{"compound": "Zn,W-codoped polar orthorhombic ZrO₂ (Pca2₁) with 6.25% Zn and 6.25% W on the cation sites", "system": "stress-free, Zr₂₈Zn₂W₂O₆₄ SQS supercell, one configuration", "method": "LDA", "remark": "not checked against measurements", "mean optical permittivity": 5.65}
{"compound": "charge-compensated La-doped tetragonal HfO₂ (P42/nmc) with La on 6.25% of cation sites and vacancies on 1.56% of O sites", "system": "coherent with the (111) plane of the polar phase at +3% biaxial strain, in its own most stable orientation, one SQS supercell (Hf₃₀La₂O₆₃)", "method": "LDA", "remark": "not checked against measurements; the tetragonal cell is distorted, and is tetragonal only on average", "mean optical permittivity": 5.08}
{"compound": "tetragonal (P42/nmc) Hf₀.₂₅Zr₀.₇₅O₂ doped with 6.25 at.% Si (cation basis)", "system": "stress-free, Zr₂₃Hf₇Si₂O₆₄ SQS supercell, one configuration", "method": "HSE06", "remark": "not checked against measurements; the tetragonal cell is distorted, and is tetragonal only on average", "mean optical permittivity": 4.56}
{"compound": "tetragonal (P42/nmc) ZrO2 with Sn on 6.25% of the cation sites", "system": "clamped to the polar phase's (111) plane at -2% biaxial strain, in its own lowest orientation, one quasi-random Zr30Sn2O64 cell", "method": "PBEsol", "remark": "not checked against measurements; the tetragonal cell is distorted, and is tetragonal only on average", "mean optical permittivity": 5.24}
{"compound": "polar orthorhombic (Pca21) Hf0.75Zr0.25O2 with Ba on 6.25% of the cation sites and compensating vacancies on 3.12% of the O sites", "system": "stress-free, one quasi-random Hf23Zr7Ba2O62 cell", "method": "r2SCAN+rVV10", "remark": "not checked against measurements", "mean optical permittivity": 4.75}
{"compound": "charge-compensated Pr-doped tetragonal ZrO₂ (P42/nmc) with Pr on 18.8% of cation sites and vacancies on 4.69% of O sites", "system": "stress-free, Zr₂₆Pr₆O₆₁ SQS supercell, one configuration", "method": "HSE06", "remark": "not checked against measurements; the tetragonal cell is distorted, and is tetragonal only on average; nearer to cubic than to tetragonal", "mean optical permittivity": 4.56}
{"compound": "monoclinic (P21/c) ZrO₂ with Y on 3.12% of cation sites and Cl on 1.56% of anion sites", "system": "stress-free, Zr₃₁YO₆₃Cl SQS supercell, one configuration", "method": "PBEsol", "remark": "not checked against measurements", "mean optical permittivity": 5.32}
{"compound": "Ca,W-codoped polar orthorhombic Hf₀.₅Zr₀.₅O₂ (Pca2₁) with 3.12% Ca and 3.12% W on the cation sites", "system": "stress-free, Hf₁₅Zr₁₅CaWO₆₄ SQS supercell, one configuration", "method": "LDA", "remark": "not checked against measurements", "mean optical permittivity": 5.38}
{"compound": "tetragonal Hf₀.₅Zr₀.₅O₂ in P42/nmc with Gd at 6.25% and Ti at 3.12% of the cation sites and O vacancies at 1.56% of the O sites for charge neutrality", "system": "stress-free, Zr₁₅Hf₁₄Gd₂TiO₆₃ SQS supercell, one configuration", "method": "r²SCAN", "remark": "not checked against measurements", "mean optical permittivity": 4.89}
{"compound": "tetragonal (P42/nmc) ZrO2 with Ba on 6.25% of the cation sites and Nb on 12.5% of the cation sites", "system": "stress-free, one quasi-random Zr26Nb4Ba2O64 cell", "method": "HSE06", "remark": "not checked against measurements; the tetragonal cell is distorted, and is tetragonal only on average; the cell is held, and may deform if free", "mean optical permittivity": 4.57}
{"compound": "P21/c ZrO₂ with 6.25% of the cations replaced by Mg and 6.25% by W", "system": "stress-free, Zr₂₈Mg₂W₂O₆₄ SQS supercell, one configuration", "method": "r²SCAN", "remark": "not checked against measurements", "mean optical permittivity": 4.90}
{"compound": "Sc/P co-doped tetragonal HfO₂ (P42/nmc) with 6.25% Sc and 6.25% P on the cation sites", "system": "stress-free, Hf₂₈Sc₂P₂O₆₄ SQS supercell, one configuration", "method": "PBEsol", "remark": "not checked against measurements; the tetragonal cell is distorted, and is tetragonal only on average; the cell is held, and may deform if free", "mean optical permittivity": 4.99}
{"compound": "Sr/Nb co-doped tetragonal ZrO₂ (P42/nmc) with 6.25% Sr and 12.5% Nb on the cation sites", "system": "stress-free, Zr₂₆Nb₄Sr₂O₆₄ SQS supercell, one configuration", "method": "r²SCAN", "remark": "not checked against measurements; the tetragonal cell is distorted, and is tetragonal only on average", "mean optical permittivity": 5.02}
{"compound": "tetragonal (P42/nmc) HfO2 with Ba on 3.12% of the cation sites and Mo on 3.12% of the cation sites", "system": "stress-free, one quasi-random Hf30BaMoO64 cell", "method": "LDA", "remark": "not checked against measurements; the tetragonal cell is distorted, and is tetragonal only on average", "mean optical permittivity": 5.26}
{"compound": "tetragonal (P42/nmc) HfO2 with Y on 3.12% of the cation sites and H on 1.56% of the anion sites", "system": "stress-free, one quasi-random Hf31YO63H cell", "method": "LDA", "remark": "not checked against measurements", "mean optical permittivity": 5.21}
{"compound": "P21/c HfO₂ with 12.5% of the cations replaced by Al and 6.25% by Mo", "system": "stress-free, Hf₂₆Al₄Mo₂O₆₄ SQS supercell, one configuration", "method": "PBEsol", "remark": "not checked against measurements", "mean optical permittivity": 5.07}
{"compound": "Y,V-codoped polar orthorhombic HfO₂ (Pca2₁) with 6.25% Y and 6.25% V on the cation sites", "system": "stress-free, Hf₂₈Y₂V₂O₆₄ SQS supercell, one configuration", "method": "PBEsol", "remark": "not checked against measurements", "mean optical permittivity": 5.37}
{"compound": "P21/c HfO₂ with 12.5% of the cations replaced by La and 6.25% by Mo", "system": "stress-free, Hf₂₆La₄Mo₂O₆₄ SQS supercell, one configuration", "method": "LDA", "remark": "not checked against measurements; the monoclinic phase is strongly distorted", "mean optical permittivity": 5.25}
{"compound": "Si/Ce co-doped tetragonal Hf₀.₅Zr₀.₅O₂ (P42/nmc) with 3.12% Si and 3.12% Ce on the cation sites", "system": "stress-free, Hf₁₅Zr₁₅SiCeO₆₄ SQS supercell, one configuration", "method": "r2SCAN+rVV10", "remark": "not checked against measurements; the tetragonal cell is distorted, and is tetragonal only on average", "mean optical permittivity": 4.92}
{"compound": "tetragonal (P42/nmc) HfO2 with La on 12.5% of the cation sites and compensating vacancies on 3.12% of the O sites", "system": "clamped to the polar phase's (001) plane at +2% biaxial strain, in its own lowest orientation, one quasi-random Hf28La4O62 cell", "method": "PBEsol", "remark": "not checked against measurements; the tetragonal cell is distorted, and is tetragonal only on average", "mean optical permittivity": 5.01}
{"compound": "polar orthorhombic (Pca21) ZrO₂ with S on 1.56% of the anion sites", "system": "Zr₃₂O₆₃S supercell, zero stress", "method": "r2SCAN+rVV10", "remark": "not checked against measurements", "mean optical permittivity": 5.17}
{"compound": "Sc/P co-doped tetragonal HfO₂ (P42/nmc) with 3.12% Sc and 3.12% P on the cation sites", "system": "stress-free, Hf₃₀ScPO₆₄ SQS supercell, one configuration", "method": "r²SCAN", "remark": "not checked against measurements; the tetragonal cell is distorted, and is tetragonal only on average; the cell is held, and may deform if free", "mean optical permittivity": 4.66}
{"compound": "Ca,W-codoped polar orthorhombic HfO₂ (Pca2₁) with 3.12% Ca and 3.12% W on the cation sites", "system": "stress-free, Hf₃₀CaWO₆₄ SQS supercell, one configuration", "method": "LDA", "remark": "not checked against measurements", "mean optical permittivity": 5.23}
{"compound": "Hf₀.₇₅Zr₀.₂₅O₂ (Pca2₁) doped with Si at 3.12% of the cation sublattice", "system": "stress-free, Hf₂₃Zr₈SiO₆₄ SQS supercell, one configuration", "method": "r²SCAN", "remark": "not checked against measurements", "mean optical permittivity": 4.75}